According to r²SCAN, trigonal Pt4Cu3Al2 (P-3m1) has an Im ε_inter at ħω = 0.5 eV of 30, an Im ε_inter at ħω = 0.75 eV of 46, an Im ε_inter at ħω = 1 eV of 35, an Im ε_inter at ħω = 1.25 eV of 33, an Im ε_inter at ħω = 1.5 eV of 26 and an Im ε_inter at ħω = 2 eV of 14. At the r2SCAN+rVV10 level, rhombohedral Nb2WSe4S2 (R3m) shows an atomic volume of 20.9 Å3/atom. According to r²SCAN, hexagonal Y3CoGa3Si2 (P-62m) has a principal component of the electric field gradient at the gallium site of -8.36 ×10²¹ V/m², a quadrupole asymmetry parameter for gallium of 0.04, a Ga quadrupolar coupling magnitude of 34.6 MHz, a highest ν_NQR(Ga) of 17.3 MHz, a principal component of the electric field gradient at the silicon site of -4.27 ×10²¹ V/m² and a quadrupole asymmetry parameter for silicon of 0.00. According to r²SCAN, monoclinic SrPt(SO4)2 (C2/m) has a mean Bader atomic volume of strontium of 17.1 Å3, a mean Bader atomic volume of platinum of 23.1 Å3, a mean Bader atomic volume of sulfur of 3.5 Å3 and a mean Bader atomic volume of oxygen of 15.2 Å3. According to r²SCAN, Ca2Ru2Ga3 (C2/m) has an occupation n_4d per Ru atom of 7.7, an occupied Ru 4d band center relative to the Fermi level of -1.79 eV, an occupation n_4s per Ga atom of 1.2, an occupied Ga 4s band center relative to the Fermi level of -6.51 eV, an occupation n_4p per Ga atom of 2.3 and an occupied Ga 4p band center relative to the Fermi level of -2.78 eV. According to r²SCAN, orthorhombic V3W3Cr2 (Immm) has a worst-axis resistivity scaling figure of merit ρ0 × λ of 16.3 ×10⁻¹⁶ Ω m². According to r²SCAN, trigonal TiMn3Ga2C2 (P3m1) has a principal component of the electric field gradient at the titanium site of 1.99 ×10²¹ V/m², a quadrupole asymmetry parameter for titanium of 0.00, a Ti quadrupolar coupling magnitude of 11.9 MHz and a highest ν_NQR(Ti) of 2.54 MHz. At the r2SCAN+rVV10 level, orthorhombic FrTbCdSe3 (Cmcm) shows a valence-band separation Ev1 − Ev2 of 0.00 eV. According to r2SCAN shifted to the HSE06 gap, TlCaGaO4 (Cmcm) has a zero-frequency electronic refractive index of 2.03, a high-frequency relative permittivity of 4.11, a real refractive index (589 nm) of 2.17, a long-wavelength Δn of 0.220, a birefringence Δn at 589 nm of 0.232 and a direct optical absorption onset E_onset at 1 μm⁻¹ of 2.34 eV. At the r²SCAN level, rhombohedral Zr4CN3 (R-3m) shows a shear modulus of 166 GPa, an elastic modulus of 408 GPa, a Poisson's ratio ν of 0.23, a density of 7.05 g/cm^3, a B of 253 GPa and an elastic anisotropy index Aᵁ of 0.13. According to r²SCAN, cubic Co5MnSe8 (F-43m) has a magnetic moment of 0.14 μ_B/atom. According to r²SCAN, tetragonal FeRh2Ir9 (P4/mmm) has a K0 of 337 GPa. At the r2SCAN+rVV10 shifted to the HSE06 gap level, triclinic CuH10As4O16 (P-1) shows a zero-frequency electronic refractive index of 1.62, a high-frequency relative permittivity of 2.63, a real refractive index (589 nm) of 1.64, a long-wavelength Δn of 0.063, a birefringence Δn at 589 nm of 0.067 and a constringence of 65. At the r²SCAN level, tetragonal Sr2Pt3Ga4Sn (P-4m2) shows an occupation n_5d per Pt atom of 9.1, an occupied Pt 5d band center relative to the Fermi level of -3.40 eV, an occupation n_4s per Ga atom of 1.3, an occupied Ga 4s band center relative to the Fermi level of -6.57 eV, an occupation n_4p per Ga atom of 2.3 and an occupied Ga 4p band center relative to the Fermi level of -3.25 eV. According to r²SCAN, trigonal ordered Cs0.5K0.5B4O6F (P321) has a B–O nearest-neighbor distance of 1.34 Å, a B–F nearest-neighbor distance of 1.43 Å, a K–O nearest-neighbor distance of 2.93 Å and a Cs–O nearest-neighbor distance of 3.38 Å. At the r2SCAN+rVV10 level, trigonal SiTe (P-3m1) shows a free-carrier plasma frequency of 1.18 eV, an RMS Fermi velocity of 4.37 ×10⁵ m/s, a product of electrical resistivity ρ and carrier mean free path λ of 160 ×10⁻¹⁶ Ω m², a minimum unscreened plasma frequency of 0.77 eV, a largest principal plasma frequency of 1.33 eV and a ρλ product along the best axis of 126 ×10⁻¹⁶ Ω m². At the r2SCAN+rVV10 shifted to the HSE06 gap level, tetragonal CsNaCdSe2 (I-4m2) shows a n⊥c (λ = 589 nm) of 2.40 and a refractive index for 589 nm light polarised parallel to the c-axis of 2.42. At the r²SCAN level, orthorhombic PdPtAu14 (Amm2) shows a first-neighbor distance r(Au–Au) of 2.84 Å, a Pd–Au nearest-neighbor distance of 2.85 Å and a Pt–Au nearest-neighbor distance of 2.85 Å. At the r2SCAN+rVV10 level, orthorhombic C9H20N4 (Cmc21) shows an electron effective mass along a of 1.8 m₀, an effective electron mass in the c direction of 3.7 m₀ and a me*[010] of 8.1 m₀. According to r²SCAN, CaPtZnAl2 (I4mm) has a heat of formation of -0.71 eV/atom. At the r²SCAN level, ScNbRh6 (P-6m2) shows an Im ε_inter at ħω = 3 eV of 27 and an Im ε_inter at ħω = 5 eV of 10. At the r²SCAN level, GeB4O7 (Pmn21) shows a ⟨q_Bader⟩(Ge) of 1.44 e, a ⟨q_Bader⟩(B) of 2.44 e and a ⟨q_Bader⟩(O) of -1.60 e. At the r²SCAN level, rhombohedral AgAu6Sn8 (R-3) shows a density of 10.3 g/cm^3. At the r2SCAN shifted to the HSE06 gap level, tetragonal BaNd2PdO5 (P4/mbm) shows a zero-frequency electronic refractive index of 2.16, a high-frequency relative permittivity of 4.66, a real refractive index (589 nm) of 2.22, a long-wavelength Δn of 0.055, a birefringence Δn at 589 nm of 0.068 and a constringence of 28. At the r²SCAN level, tetragonal HfTiPdCu (P4mm) shows a L* value of 80, an a* coordinate in CIELAB color space of -6, a b* of 2 and a CIE 1976 a,b chroma of 6. At the r²SCAN level, MgIn2F4 (C2/c) shows an atomic volume of 16.6 Å3/atom. At the r²SCAN level, orthorhombic Na3Gd(CO3)3 (Ama2) shows a convex hull distance ΔE_hull of 0.0 meV atom⁻¹, an E_coh of 5.62 eV/atom and a density of 3.51 g/cm^3. At the r²SCAN level, hexagonal ZrTiGe (P-62m) shows an Im ε_inter at ħω = 3 eV of 17 and an Im ε_inter at ħω = 5 eV of 8.1. According to r2SCAN+rVV10, Ba8AuBi5 (I-4) has a ⟨q_Bader⟩(Ba) of 1.24 e, a ⟨q_Bader⟩(Au) of -1.01 e and a ⟨q_Bader⟩(Bi) of -1.78 e. At the r²SCAN level, cubic TiFe4Sn (F-43m) shows a magnetic moment at the Ti site of -1.26 μ_B, a magnetic moment at the Fe site of 2.55 μ_B and a magnetic moment at the Sn site of -0.06 μ_B. According to r²SCAN, orthorhombic Ca3Ga2Al9 (Immm) has a N(EF) of 0.32 per eV per atom. According to r2SCAN with spin–orbit coupling, orthorhombic NaAgHgBr4 (Imma) has a VB spin splitting of 0.00 meV, a valence-band spin-splitting constant of 0.00 eV Å, a conduction-band spin splitting of 0.00 meV and a k-linear conduction-band spin-splitting coefficient of 0.00 eV Å.